Simulation summary

CsCl3 in No. 166
functional: HISS
calculated bandgap: 4.79 eV

TiGe3C4 in No. 160
functional: GFN1-xTB (tight binding)
C13: 85.28 GPa
C33: 279.1 GPa
C44: 61.82 GPa
Poisson's ratio (Hill): 0.282
isotropic aggregate V_P: 7.045 km/s
polycrystalline shear wave velocity: 3.884 km/s

SnPbSSe in No. 166
functional: PET-MAD-S 1.6 (machine-learned potential)
V/N: 27.1 Å³ per atom

K2NaLiSSe in Pmm2, -1% biaxial strain in the (100) plane
functional: r2SCAN+D3(BJ)
wavenumber of the lowest-lying optical phonon at the Brillouin zone centre (negative if imaginary): 83.39 1/cm
orientationally averaged electronic relative permittivity ε_r,∞: 3.478
isotropically averaged refractive index n(λ → ∞): 1.865